Computed values

1. (101) surface of α-cristobalite SiO2 with 4.9 Q³ silanols/nm², band of the O-H stretch of hydrogen-bonded OH bonded to Si (the lower in wavenumber of 2 such; one mode per cell) at the reacting site before the step O-Hf(C5H5)(NMe2)2* → O-HfH(C5H5)(NMe2)* + MeN=CH2 (earlier: HfCp(NMe2)3 binds at O-H and loses NMe2 as HNMe2), 1.6 nm² per periodic cell: r2SCAN+rVV10 (remark: such values missed their lab check in r2SCAN+rVV10) harmonic wavenumber 2596 cm-1, harmonic wavenumber with D in place of H 1914 cm-1
2. Si(110) surface with all other sites capped by H, band of the Si-H stretch of SiH bonded to three Si (2 modes per cell) at the reacting site before the step SiH2Cl2(g) → SiHCl2* + H* (at two bonded surface atoms (bare Si and bare Si)), 1.3 nm² per periodic cell: PBEsol harmonic wavenumber (intensity-weighted mean) 2073 cm-1